Calculated properties

Ca1 Hg2 Rb2 Se4 (space group C2/m)
functional: r2SCAN+rVV10
electron mass parallel to the b-axis: 0.18 m0
effective mass of electrons at an angle of 2° to the normal of the (100) plane: 0.25 m0
conduction-band effective mass at 2° from the c axis: 0.32 m0

Gd1 I1 Te1 (space group Pmmn)
functional: r2SCAN+rVV10
electron mass parallel to the b-axis: 1.3 m0
effective mass of electrons along the crystallographic a axis: 1.8 m0
electron effective mass m$_e$* along the c direction: 2.8 m0

Cl6 H16 N5 O3 Rh1 (space group R32)
functional: r2SCAN+rVV10
electron eff. mass (ab plane): 1.2 m0

GeO2 (space group Pna21)
functional: DFT-r2SCAN
effective mass of electrons along the crystallographic a axis: 0.47 m0
electron effective mass m$_e$* along the c direction: 0.48 m0
electron mass parallel to the b-axis: 0.50 m0

Na2PuSbSe4 (space group P2/m)
functional: r2SCAN+rVV10
electron mass parallel to the b-axis: 6.2 m0
electron effective mass m$_e$* at 9° from a: 6.8 m0
electron effective mass m$_e$* at 9° from the (001) normal: 31 m0

Ag1 Mg2 Nb2 O8 (space group P-1)
functional: DFT-r2SCAN
effective mass m$_n$* for electrons 3° away from [01−1]: 11 m0
effective mass of electrons at an angle of 22° to the normal of the (100) plane: 38 m0

Br8 Mg3 Sr1 (space group R-3m)
functional: r2SCAN+rVV10
electron eff. mass (ab plane): 0.31 m0
electron effective mass m$_e$* along the c direction: 0.39 m0

Ir1 O6 Sr3 Zn1 (space group C2/c)
functional: DFT-r2SCAN
electron effective mass m$_e$* at 41° from the (001) normal: 2.1 m0
electron mass parallel to the b-axis: 7.4 m0
electron effective mass m$_e$* at 41° from a: 9.3 m0